r²SCAN+rVV10 run on Zr2S3Te [P3m1] finished: volumetric mass density = 4.552 g/cm³, mean NN distance = 2.639 Å, unit-cell edge length a = 3.647 Å, cell length c = 12.87 Å, average Zr-site bond length (6 nearest neighbors) = 2.672 Å
PBEsol run on O1 S1 Sr2 [R-3m] finished: volumetric mass density = 4.330 g/cm³, mean NN distance = 2.721 Å, unit-cell edge length a = 3.906 Å, cell length c = 19.45 Å, average Sr-site bond length (6 nearest neighbors) = 2.782 Å
PBEsol run on manganese [Fm-3m], at 6 GPa finished: volumetric mass density = 8.980 g/cm³, mean NN distance = 2.431 Å, minimum pair distance r_min around Mn sites = 2.431 Å [experiment: Mn (cubic) at ambient pressure: density 7.42 g/cm³ (298 K)]
r2SCAN run on Cu5 O4 Tl3 [C2] finished: volumetric mass density = 7.609 g/cm³, mean NN distance = 2.007 Å, unit-cell edge length a = 6.159 Å, lattice parameter b = 7.931 Å, cell length c = 9.010 Å, angle between the a and c axes of the conventional cell = 99.39 deg
r2SCAN run on ordered AlP0.2As0.4Sb0.4 [R3m] finished: volumetric mass density = 3.728 g/cm³, mean NN distance = 2.488 Å, unit-cell edge length a = 4.126 Å, average Al-site bond length (4 nearest neighbors) = 2.532 Å
PBEsol run on Mg3Sb2 [P-3m1] finished: volumetric mass density = 4.102 g/cm³, mean NN distance = 2.869 Å, unit-cell edge length a = 4.544 Å, cell length c = 7.162 Å, average Sb-site bond length (7 nearest neighbors) = 2.944 Å [experiment: density 3.99 g/cm³, a = 4.582, c = 7.243 Å (La2O3 type, alpha form)]
PBE run on L12 Ni3Fe [Pm-3m] finished: volumetric mass density = 8.665 g/cm³, mean NN distance = 2.505 Å, unit-cell edge length a = 3.542 Å, minimum pair distance r_min around Ni sites = 2.505 Å [experiment: a = 3.54 Å (L1_2)]
PBEsol run on Al1 N1 O4 [P3_221] finished: volumetric mass density = 2.958 g/cm³, mean NN distance = 1.439 Å, unit-cell edge length a = 4.413 Å, cell length c = 10.48 Å, average N-site bond length (4 nearest neighbors) = 1.370 Å
PBE run on Mg1 Ni1 O2 [R-3m] finished: volumetric mass density = 5.057 g/cm³, mean NN distance = 2.110 Å
PBE run on cubic niobium carbide finished: volumetric mass density = 7.761 g/cm³, mean NN distance = 2.239 Å, unit-cell edge length a = 4.478 Å, average Nb-site bond length (6 nearest neighbors) = 2.239 Å [experiment: density 7.8 g/cm³ (face-centred cubic), a = 4.469 Å (NaCl type, 293 K)]
PBEsol run on Sr2ZrTiO6 [Amm2] finished: volumetric mass density = 5.170 g/cm³, mean NN distance = 2.062 Å, unit-cell edge length a = 7.940 Å, lattice parameter b = 5.730 Å, cell length c = 5.793 Å, average Sr-site bond length (5 nearest neighbors) = 2.699 Å
PBE+D3(BJ) run on Nb1 S4 Se4 W3 [P3m1] finished: volumetric mass density = 7.979 g/cm³, mean NN distance = 2.465 Å, unit-cell edge length a = 3.250 Å, cell length c = 24.76 Å, average Nb-site bond length (6 nearest neighbors) = 2.508 Å
r2SCAN run on vacancy-ordered double perovskite cesium tellurium chloride [Fm-3m], (001) plane strained biaxially by -1% finished: volumetric mass density = 3.444 g/cm³, mean NN distance = 2.811 Å, d_min(Cs–first shell) = 3.703 Å, maximum first-shell Cs–neighbour separation r_max = 3.737 Å, strain perpendicular to the (001) plane = 0.870 % [experiment: unstrained Cs2TeCl6 (cubic, Fm-3m): density 3.51 g/cm³]
PBEsol run on C1 Ge1 Sn1 Ta1 [P3m1] finished: volumetric mass density = 8.911 g/cm³, mean NN distance = 2.264 Å, unit-cell edge length a = 3.310 Å, cell length c = 15.10 Å, mean radius of the first coordination shell around the tantalum site = 2.526 Å
PBEsol run on ordered Sb0.5P1.5AsGa2 [R3m] finished: volumetric mass density = 4.648 g/cm³, mean NN distance = 2.408 Å, unit-cell edge length a = 3.888 Å, cell length c = 52.66 Å, average Sb-site bond length (4 nearest neighbors) = 2.787 Å
PBEsol run on zinc silicon nitride [R3m] finished: volumetric mass density = 4.837 g/cm³, mean NN distance = 1.777 Å, unit-cell edge length a = 3.055 Å, cell length c = 15.48 Å, average Si-site bond length (4 nearest neighbors) = 1.819 Å
PBEsol run on hexagonal dysprosium oxide finished: volumetric mass density = 9.361 g/cm³, mean NN distance = 2.262 Å, unit-cell edge length a = 3.648 Å, cell length c = 5.742 Å, average Dy-site bond length (7 nearest neighbors) = 2.356 Å [experiment: Dy2O3 (bcc, Ia-3): density 8.15 g/cm³]
PBE run on Sn3 Te4 Zn1 [Pm-3m] finished: volumetric mass density = 6.284 g/cm³, mean NN distance = 3.134 Å, unit-cell edge length a = 6.268 Å, average Zn-site bond length (6 nearest neighbors) = 3.134 Å
PBEsol run on Al4 Co1 Ni2 Ti1 [Pmmm] finished: volumetric mass density = 5.403 g/cm³, mean NN distance = 2.500 Å, unit-cell edge length a = 2.896 Å, lattice parameter b = 5.862 Å, cell length c = 6.012 Å, average Ti-site bond length (8 nearest neighbors) = 2.656 Å
PBEsol run on C1 W1 Zr1 [P3m1] finished: volumetric mass density = 11.26 g/cm³, mean NN distance = 2.178 Å, unit-cell edge length a = 3.115 Å, cell length c = 5.039 Å, average Zr-site bond length (3 nearest neighbors) = 2.266 Å
PBE run on In3Ga3Al2As8 [P3m1] finished: volumetric mass density = 4.843 g/cm³, mean NN distance = 2.531 Å, unit-cell edge length a = 4.167 Å, cell length c = 27.53 Å, average As-site bond length (4 nearest neighbors) = 2.563 Å
PBE run on Ta8C3N5 [Pmm2], Pmm2 order with 46% unlike pairs finished: volumetric mass density = 14.63 g/cm³, mean NN distance = 2.191 Å, unit-cell edge length a = 3.139 Å, lattice parameter b = 4.429 Å, cell length c = 12.69 Å
PBE+D3(BJ) run on pyrite copper disulfide, relaxed from the Pbca structure finished: volumetric mass density = 4.511 g/cm³, mean NN distance = 2.157 Å, unit-cell edge length a = 5.728 Å, minimum pair distance r_min around Cu sites = 2.425 Å [experiment: density 4.24 g/cm³ (pyrite type), a = 5.79 Å (pyrite, synthesized under high pressure)]
PBE run on PF4Br [P4/nmm] finished: volumetric mass density = 2.666 g/cm³, mean NN distance = 1.802 Å, unit-cell edge length a = 6.501 Å, cell length c = 5.507 Å, average Br-site bond length (20 nearest neighbors) = 3.518 Å